Calculated properties

Q: What does r2SCAN give for the titanium tantalum nitride TiTaN [P4/nmm, no. 129]?
A: The r2SCAN resistivity of a square wire of width 8 nm at room temperature is 41.9 micro-ohm cm.